{"formula": "InAu2SbBi2", "sg": "No. 160", "xc": "DFT-LDA", "remark": "doubtful: it includes the strain energy of another functional's geometry", "energy of formation [eV per atom]": -0.06}
{"formula": "SnSi5", "sg": "No. 1", "case": "Ge substitutional on Si (site 8 of 10), 1 out of 30", "xc": "HSE06 hybrid DFT", "calculated widest gap near the Fermi level [eV]": 0.715, "calculated gap between filled and empty levels [eV]": 0.715}
{"formula": "Pd5Ag", "case": "(010) slab, t ≈ 12 Å, outermost Pd atoms replaced with Pt", "xc": "DFT (PBEsol)", "density of states within about 0.2 eV of the Fermi level [states/eV per atom]": 1.525}
{"formula": "In2Po5", "sg": "C2/m", "case": "sheet, 1 layer", "xc": "rVV10", "mean electron mass [electron masses]": 0.10}
{"formula": "RuRh2NiAl4", "sg": "No. 38", "case": "neutral Ni-on-Rh antisite defect (site 1 of 2), supercell of 32 atoms", "xc": "r2SCAN meta-GGA", "mean outward shift of the defect site's first shell of neighbours [Å]": -0.026, "largest shift of a host atom [Å]": 0.043}
{"formula": "trigonal K2GeF6", "xc": "WC", "calculated band gap [eV]": 6.07}
{"formula": "orthorhombic GdTiO3 (0 0 1) surface", "case": "8.0 Å slab", "xc": "DFT (PBEsol)", "surface energy [J/m²]": 1.38}
{"formula": "TiNb2Ru4Al", "sg": "No. 166", "case": "neutral C interstitial, supercell of 32 atoms", "xc": "r2SCAN meta-GGA", "density of states within about 0.4 eV of the Fermi level [states/eV per atom]": 0.356}